Calculated properties

cubic KMgF3(100) deposited on cubic CsH(100)
functional: r2SCAN+rVV10
interface separation energy: 0.766 J/m^2
shortest nearest-neighbor distance across the interface: 1.93 Å
interfacial dipole: 1.41 eV

cubic GaSb(110) deposited on tetragonal Ba4As2O(001)
functional: r2SCAN+rVV10
interface separation energy: 0.553 J/m^2
shortest nearest-neighbor distance across the interface: 2.36 Å
interfacial dipole: 1.63 eV

cubic GaSb(110) deposited on chalcopyrite ZnSnSb2(110)
functional: r2SCAN+rVV10
interface separation energy: 1.31 J/m^2
shortest nearest-neighbor distance across the interface: 2.62 Å
interfacial dipole: -0.0108 eV

α-MoB(001) deposited on tetragonal MgF2(100)
functional: r2SCAN+rVV10
remark: this method failed a lab check: work of separation
interface separation energy: 0.768 J/m^2

orthorhombic perovskite NaMgF3(010) deposited on tetragonal WO3(001)
functional: r2SCAN+rVV10
interface separation energy: 0.395 J/m^2
shortest nearest-neighbor distance across the interface: 2.11 Å
interfacial dipole: 0.424 eV

hexagonal LaCu2(10-10) deposited on orthorhombic Zn2SnO4(010) [spinel (110)]
functional: r2SCAN+rVV10
remark: this method failed a lab check: work of separation
interface separation energy: 3.58 J/m^2

delafossite PtCoO2(0001) deposited on tetragonal Ta5Ge3(101)
functional: r2SCAN+rVV10
interface separation energy: 6.50 J/m^2
shortest nearest-neighbor distance across the interface: 2.48 Å
contact potential difference Φ(PtCoO2) − Φ(Ta5Ge3): 1.08 eV

Li(110) deposited on Ti2N(110)
functional: r2SCAN+rVV10
work of interfacial separation per unit area: 2.22 J/m^2
W_adh (upper limit 2 × metal surface energy): 1.10 J/m^2
contact angle θ: 0 deg
separation between the metal and substrate slabs: 1.49 Å

Fm-3m Al(100) on Fm-3m SrO(100)
functional: r2SCAN+rVV10
remark: this method failed a lab check: work of separation
interface separation energy: 0.910 J/m^2

Fm-3m SrF2(111) on P-421m BaS3(100), fit 2
functional: r2SCAN+rVV10
interface separation energy: 0.480 J/m^2
shortest nearest-neighbor distance across the interface: 2.65 Å
interfacial dipole: -0.936 eV

P42/mnm TiO2(101) on Imm2 SrSi6N8(010), fit 3
functional: r2SCAN+rVV10
interface separation energy: 2.19 J/m^2
shortest nearest-neighbor distance across the interface: 1.70 Å
interfacial dipole: -0.591 eV

tetragonal LaOF(100) deposited on fluorite ThO2(110), lattice match 2
functional: r2SCAN+rVV10
interface separation energy: 2.66 J/m^2
shortest nearest-neighbor distance across the interface: 2.36 Å
interfacial dipole: -0.147 eV

orthorhombic PbZrO3(001) deposited on zinc-blende BeTe(110)
functional: r2SCAN+rVV10
interface separation energy: 0.681 J/m^2
shortest nearest-neighbor distance across the interface: 1.51 Å
interfacial dipole: -0.921 eV

tetragonal Zr3GeO8(001) deposited on rock-salt NdN(100)
functional: r2SCAN+rVV10
interface separation energy: 2.07 J/m^2
shortest nearest-neighbor distance across the interface: 2.05 Å
interfacial dipole: 2.16 eV

trigonal CaI2(0001) deposited on tetragonal Ga2Te5(101), lattice match 2
functional: r2SCAN+rVV10
interface separation energy: 0.152 J/m^2
shortest nearest-neighbor distance across the interface: 3.74 Å
interfacial dipole: -0.118 eV

Fm-3m Li2S(111) on P63/m Ca5P3O12F(11-20)
functional: r2SCAN+rVV10
interface separation energy: 0.809 J/m^2
shortest nearest-neighbor distance across the interface: 1.89 Å
interfacial dipole: 0.521 eV

orthorhombic perovskite NaMgF3(010) deposited on α-SeO2(100)
functional: r2SCAN+rVV10
interface separation energy: 0.370 J/m^2
shortest nearest-neighbor distance across the interface: 2.09 Å
interfacial dipole: 0.141 eV

Fm-3m LiH(100) on Fm-3m LiF(100)
functional: r2SCAN+rVV10
interface separation energy: 0.881 J/m^2
shortest nearest-neighbor distance across the interface: 2.01 Å
interfacial dipole: 0.751 eV

bcc Nb(100) deposited on cubic SrO(100)
functional: r2SCAN+rVV10
remark: this method failed a lab check: work of separation
interface separation energy: 1.41 J/m^2

tetragonal HfO2(001) deposited on tetragonal Pb2ZrTiO6(110) [perovskite (100)]
functional: r2SCAN+rVV10
interface separation energy: 1.69 J/m^2
shortest nearest-neighbor distance across the interface: 1.91 Å
interfacial dipole: 1.27 eV

trigonal PtS2(0001) deposited on orthorhombic Ag2GeS3(100)
functional: r2SCAN+rVV10
interface separation energy: 0.290 J/m^2
shortest nearest-neighbor distance across the interface: 3.20 Å
interfacial dipole: -0.0844 eV

Fd-3m Si(111) on P-3m1 BaMg2Bi2(0001)
functional: r2SCAN+rVV10
interface separation energy: 1.34 J/m^2
shortest nearest-neighbor distance across the interface: 2.51 Å
interfacial dipole: 1.47 eV

cubic Gd2O3(110) deposited on tetragonal CuBSe2(101)
functional: r2SCAN+rVV10
interface separation energy: 1.46 J/m^2
shortest nearest-neighbor distance across the interface: 1.31 Å
interfacial dipole: -2.34 eV

I41/amd CaCrO4(101) on F-43m GaAs(110)
functional: r2SCAN+rVV10
interface separation energy: 0.595 J/m^2
shortest nearest-neighbor distance across the interface: 1.98 Å
interfacial dipole: 1.19 eV